First-principles data

Formula & Symmetry & Case & Functional & Remark & Result & experiment \\
\hline
Cs1 I6 Mn1 Rb1 & F-43m & - & AM05+U & - & largest local magnetic moment (spin contribution) 4.339 Bohr magnetons & - \\
RbFeSe2 & C2/c & - & r2SCAN meta-GGA & - & largest local magnetic moment (spin contribution) 3.429 Bohr magnetons & ordered moment 2.66 μB (for Fe, moment perpendicular to chain) \\
HfTa3Mn8 & P3m1 & Co substituting for Mn (site 4 of 4), 4.17% Co & r²SCAN+rVV10 & doubtful & largest local magnetic moment (spin contribution) 2.749 Bohr magnetons & - \\
WVS3Te & P3m1 & - & HSE12 & - & largest local magnetic moment (spin contribution) 1.240 Bohr magnetons & - \\
Ac1 I1 Tl1 & - & point defect Tl$_{I}^{0}$ in a sheet, 24-atom cell & HSE06 hybrid DFT & doubtful & largest local magnetic moment (spin contribution) 0.663 Bohr magnetons & - \\
Cu1 O6 Ta2 & Immm & - & LDA+U & - & largest local magnetic moment (spin contribution) 0.630 Bohr magnetons & - \\
CsRb2Cr3Se6 & Cm & - & r²SCAN+rVV10 & - & largest local magnetic moment (spin contribution) 3.119 Bohr magnetons; ΔH$_{mix}$ relative to RbCrSe$_{2}$ (R3m) and CsCrSe$_{2}$ (R3m) 4.439 meV per atom & - \\
Eu2 I1 P1 & R-3m & - & HSEsol & - & largest local magnetic moment (spin contribution) 6.910 Bohr magnetons & - \\
F6 Mn1 Na1 Rb2 & I4/mmm & (100) surface plane, 11.7 Å film & HSE06 hybrid DFT & - & largest local magnetic moment (spin contribution) 3.467 Bohr magnetons & - \\
Au1 Br6 K2 Mn1 & P-1 & - & r2SCAN meta-GGA & - & largest local magnetic moment (spin contribution) 3.971 Bohr magnetons & - \\
SrVSi2O7 & P21/m & Nb substituting for V, 1 in 4 & r²SCAN+rVV10 & - & largest local magnetic moment (spin contribution) 0.785 Bohr magnetons & - \\
Pt2 Si2 U1 & Fmmm & - & PBEsol+D3(BJ)-ATM & - & largest local magnetic moment (spin contribution) 1.932 Bohr magnetons & Pt2 Si2 U1 (P4/nmm): ordered moment 1.67 μB (for U) \\
Br4 Cl2 Ru1 Tl2 & C2/m & (110) surface plane, 22.6 Å film & HSE06 hybrid DFT & - & largest local magnetic moment (spin contribution) 1.521 Bohr magnetons & - \\
Fe1 La2 O6 Sn1 & R-3 & - & r2SCAN meta-GGA & not the ground state & largest local magnetic moment (spin contribution) 3.550 Bohr magnetons & - \\
Mg2 Se1 Te1 & R-3m & point defect Mg$_{i}^{0}$, 52-atom cell & AM05 & - & largest local magnetic moment (spin contribution) 0.000 Bohr magnetons & - \\
Rb2MnCl5Br & I4mm & - & GGA-PBEsol & - & largest local magnetic moment (spin contribution) 2.863 Bohr magnetons & - \\